{"compound": "LiNiBO3", "space_group": "P-6", "method": "r²SCAN+U", "mass density [g/cm³]": 3.71, "energy above the convex hull of competing phases [meV per atom]": 35}
{"compound": "TiGaGe", "space_group": "#63", "method": "DFT (r2SCAN)", "incompressibility [GPa]": 116}
{"compound": "HfNiP", "space_group": "#62", "method": "r²SCAN, from the optical spectrum", "intraband plasma frequency [eV]": 2.77}
{"compound": "Ni₄Ga₃Si", "space_group": "#146", "system": "(01-12) slab, nonmagnetic calculation", "method": "DFT (r2SCAN)", "surface energy γ [J/m2]": 1.63}
{"compound": "SrBi₂", "space_group": "#63", "method": "r²SCAN+rVV10", "volume [Å³/atom]": 33.3}
{"compound": "Mo3Sb7", "space_group": "Im-3m", "system": "(100) surface", "method": "DFT (r2SCAN)", "work function Φ [eV]": 4.73}
{"compound": "AuAlSiO4", "space_group": "R3c", "method": "a learned potential, harmonic, on a structure that the potential relaxed and DFT didn't", "wavenumber of the lowest-lying q = 0 optical phonon computed with an ML potential (negative for an unstable mode) [1/cm]": 34, "MLIP highest zone-center phonon frequency without the non-analytical correction [1/cm]": 1137, "lowest vibrational wavenumber among modes that double the unit cell (machine-learned force field, negative when imaginary) [1/cm]": 29, "wavenumber of the largest imaginary mode from a machine-learned force field (written as negative, 0 if absent) [1/cm]": 0, "maximum phonon frequency (machine-learning potential) [1/cm]": 1144, "average phonon frequency from a machine-learning interatomic potential [1/cm]": 454}
{"compound": "Li₂SrAg₂Sb₂", "space_group": "#166", "method": "DFT (r2SCAN)", "incompressibility [GPa]": 41}
{"compound": "LaCrAsO₆", "space_group": "#9", "method": "r²SCAN+U", "incompressibility [GPa]": 157}
{"compound": "CaNi₃", "space_group": "#166", "method": "DFT (r2SCAN)", "remark": "the magnetic order is undecided", "highest magnetic moment on any atom [Bohr magnetons]": 0.51, "magnetic polarization J [T]": 0.22, "Fermi-level spin polarization magnitude [%]": 53, "min(E_non-FM) − E_FM [meV per magnetic atom]": 3}
{"compound": "Zr₃Mn₄Ge₄", "space_group": "#71", "method": "DFT (r2SCAN)", "α_V/3 at room temperature (r2SCAN, full QHA) [ppm/°C]": 11.5, "fraction of the positive contribution to thermal expansion canceled by modes with negative Grüneisen parameters at room temperature (r2SCAN) [%]": 0.00}
{"compound": "CdI2-type titanium ditelluride", "method": "r²SCAN+D4, from the optical spectrum", "intraband plasma frequency [eV]": 2.62}
{"compound": "LuCuO₃", "space_group": "#62", "method": "r²SCAN+U+rVV10", "mass density [g/cm³]": 8.88, "energy above the convex hull of competing phases [meV per atom]": 70}
{"compound": "MnWO4", "space_group": "P2/c", "system": "temperature: 1600", "method": "PET-OMat, by classical dynamics at 300 K", "linear thermal expansion coefficient at room temperature from molecular dynamics with a universal interatomic potential [ppm/°C]": 9.7}
{"compound": "ScCr(BO3)2", "space_group": "R-3", "system": "(10-14) surface", "method": "DFT (r2SCAN)", "ionization potential (IP) [eV]": 6.23}
{"compound": "Zr₃AlC", "space_group": "#63", "method": "DFT (r2SCAN)", "formation enthalpy [eV per atom]": -0.68}
{"compound": "LuWO₄", "space_group": "#13", "method": "Meep, on r²SCAN+U with the gap of HSE06", "365 nm extinction ratio as a wire-grid polarizer [dB]": 1.6, "wire-grid transmittance T at λ = 365 nm [%]": 93}
{"compound": "orthorhombic palladium diselenide", "method": "r²SCAN+rVV10", "mass density [g/cm³]": 6.69, "energy above the convex hull of competing phases [meV per atom]": 9, "cohesive energy per atom [eV per atom]": 3.60, "electronic DOS g(E_F) [per eV per atom]": 0.04, "experiment": "density = 6.77 g/cm³ (distorted pyrite-type orthorhombic)"}
{"compound": "Gd2(CN2)NBr", "space_group": "Cmmm", "method": "DFT (r2SCAN)", "rigidity modulus [GPa]": 35, "Young's modulus (Y) [GPa]": 94}
{"compound": "AgIn₂Se₄", "space_group": "#82", "method": "r²SCAN+rVV10, from the Fermi surface", "mean plasma frequency [eV]": 2.44}
{"compound": "alpha-strontium phosphate", "space_group": "#166", "method": "DFT (r2SCAN)", "maximum M_2 (longitudinal acoustic mode) [10⁻¹⁵ s³/kg]": 0.55, "largest Brillouin scattering figure of merit n⁷p²/ρv [10⁻⁹ m² s/kg]": 28.2, "orientation-averaged dn/dp [10⁻³ per GPa]": 3.29, "maximum stress-optic constant C [per TPa]": 0.84}
{"compound": "barium tritelluride", "space_group": "#113", "method": "r²SCAN, without spin-orbit coupling, over all directions", "conduction-band effective mass [m_e]": 0.55}
{"compound": "Co₅Al₄Ge", "space_group": "#123", "system": "gap: HSE06", "method": "an index that was given by hand", "remark": "with an index that was given by hand", "mask-induced best-focus difference between two pitches [nm]": 10.7, "absorber thickness for OD = 3 at λ = 193 nm [nm]": 48, "photomask dense-line image contrast [%]": 92.5, "index of refraction of the film at 193 nm": 1.31, "imaginary part of the film's refractive index at 193 nm": 2.29}
{"compound": "MnInAlS₄", "space_group": "#82", "method": "r²SCAN+rVV10 with independent particles and HSE06's gap, at long wavelengths", "long-wavelength birefringence in the independent-particle approximation": 0.025, "static refractive index in the independent-particle approximation": 2.27}